LaNi₂Si [R-3m], (11-20) top surface, current in that plane and perpendicular to [1-10-1], single crystal with fully diffuse surfaces; r2SCAN + a Boltzmann size-effect model (remark: not checked against measurements; its bulk resistivity comes from a calculation that missed its lab check); ρ(295 K) of a square wire, w = h = 5 nm 39.1 uOhm cm; ρ(295 K) of a square wire, w = h = 10 nm 28.3 uOhm cm; ρ(295 K) of a square wire, w = h = 20 nm 22.9 uOhm cm
NEt3 adsorbed on bare Ru(0001), coverage 0.99 per nm², intact; rev-vdW-DF2; shortest adsorbate–surface N–Ru distance 2.41 Å
CoSi₂ [Fm-3m], W diffusing interstitially; optB86b-vdW on r2SCAN geometries (remark: not checked against measurements); activation energy for migration in three dimensions 2.99 eV; dissolution energy of W at the rate-limiting saddle point (reference: bulk tungsten) 3.84 eV
AlN(10-10) with NH₂ on every surface Al and H on every surface N, one per atom, reaction N-H* + SiH2Cl2 → N-SiH2Cl* + HCl (first ligand exchange), 0.93 nm² cell; HSE06-D3(BJ)//r2SCAN+rVV10 (remark: not checked against measurements); pre-reaction adsorption energy, negative when bound -1.29 eV; energy change on going from the separated reactants to the separated products -0.20 eV; E_rxn at the most stable site found (separated products vs. separated reactants) -0.35 eV; energy change from separated reactants to products still adsorbed on the surface -0.66 eV; ΔE_des of the gaseous product 0.47 eV
LaNiPO [P4/nmm], r2SCAN structure; LAK; Sharvin conductance per unit area through the (001) plane 0.0359 ×10¹⁵ S/m²; Sharvin conductance per unit area through the (100) plane 0.573 ×10¹⁵ S/m²; Sharvin conductance per unit area through the (110) plane 0.529 ×10¹⁵ S/m²; Sharvin conductance per unit area through the (101) plane 0.515 ×10¹⁵ S/m²; Sharvin conductance per unit area through the (111) plane 0.500 ×10¹⁵ S/m²
single Ir atom on free-standing monolayer 1H-MoTe₂ with a single Mo vacancy; r2SCAN+rVV10 (remark: not checked against measurements; a trap on the path costs more to leave; leaving the opening costs more); barrier to cross the sheet from its landing position 0.59 eV
rupture of the Si–O linkage of Si(OSiH₃)₂(OH)-OSiH₃ (a molecular model of SiO₂) on attack by HF together with HCl in water, 3 further explicit waters, etchant at 1 mol/L, its parts already together, associative path; r2SCAN-D4/SMD//B3LYP-D4 (remark: this method missed its lab check; the change with temperature is unreliable); log10 k (Eyring, per bond, k in s⁻¹, 80 °C, 1 M preassociated etchant) 2.1
bixbyite In₂O₃ [Ia-3], Al incorporated on the In sublattice, S6-symmetric In site, charge +2, no free-carrier scattering, 1e20 defects/cm³; HSE06 (partly with r2SCAN force constants) + T-matrix and Boltzmann transport (remark: the same calculation in r2SCAN missed its lab check on dopants that give free carriers; the defect's scattering is probably a little low; rough, as an atom is too loosely held to be harmonic); lattice thermal conductivity at 300 K with defect scattering from force-constant changes only 7.62 W/mK
a-Si₃N₄ surface bearing 4.3 NH₂ groups and 4.3 NH groups per nm², reaction N-H* + Hf(OiPr)4 → N-Hf(OiPr)3* + iPrOH (Hf(OiPr)4 = tetraisopropoxohafnium) at a full inhibitor layer of acetylacetone (enol) (bound by Hacac + NH2* → C5H7O2* + NH3; 3.4 per nm²), 1.16 nm² cell; HSE06-D3(BJ)//r2SCAN+rVV10 (remark: not checked against measurements; from a constrained structure, not a true saddle; its edge-sharing tetrahedra may be unusually reactive; one patch of a glass that a learned potential made; the slab has a lower form); transition-state energy relative to the separated reactants 4.48 eV; ΔETS, inhibited minus uninhibited surface, each at its best site 5.70 eV
tetragonal (P42/nmc) ZrO₂:Ga with Ga at a cation-site fraction of 6.25% and compensating V_O at an O-site fraction of 1.56%, clamped to the polar phase's (111) plane at -3% biaxial strain, in its own lowest orientation, one quasi-random Zr30Ga2O63 cell; DFT-LDA (remark: not checked against measurements); pseudocubic lattice parameter, shortest axis 5.004 Å; intermediate-length cell edge in the pseudocubic setting 5.014 Å; longest pseudocubic lattice constant 5.131 Å
Rh(100) with subsurface interstitial N, 1.7 N atoms/nm², most stable site up to 2.15 Å deep; rev-vdW-DF2; N vibrational frequency (lowest of three modes, frozen lattice) 458 cm^-1; ν_mid(N) (middle of 3 modes, fixed host) 594 cm^-1; highest of the three vibrational frequencies of N (host atoms fixed) 610 cm^-1
gas-phase reaction BiH2(NHMe) → BiH + MeNH2; ωB97M-V//PBE0-D3(BJ) (remark: not checked against measurements; spin-orbit coupling is treated only roughly); reaction enthalpy change, ΔH_rxn (298 K) -23.6 kJ mol⁻¹; reaction free energy at 298 K and 1 bar -62 kJ mol⁻¹; reaction free energy at 500 K and 1 bar -88 kJ mol⁻¹; reaction free energy at 700 K and 1 bar -113 kJ mol⁻¹
dissociative (e,2e) reaction of gas-phase IrBr₂ leading to neutral IrBr and the Br⁺ ion; CCSD(T)//ωB97X-D3(BJ) (remark: not checked against measurements; includes a large, rough spin-orbit shift); thermochemical threshold Eth(0 K) 15.09 eV
S⁻ + NbS⁺ ion-pair channel of gas-phase NbS₂ under electron impact; CCSD(T)//ωB97X-D3(BJ) (remark: not checked against measurements); thermochemical threshold Eth(0 K) 10.35 eV
aqueous [GaCl₄]⁻ ion, tetrahedral, singlet; ωB97M-V/SMD//B3LYP-D4 with 12 explicit outer waters; total IAO charge of the explicit outer hydration shell -0.14 e
the aqueous equilibrium [SnF(OH)5]²⁻ + HF ⇌ [SnF2(OH)4]²⁻ + H2O; ωB97M-V/SMD//B3LYP-D4 with 12 explicit outer waters (remark: not checked against measurements, and ωB97M-V/SMD's mean absolute error on binding constants is 1.8 log units); log10 equilibrium constant (25 °C) 6.8; ΔrG° at 25 °C -38.6 kJ mol⁻¹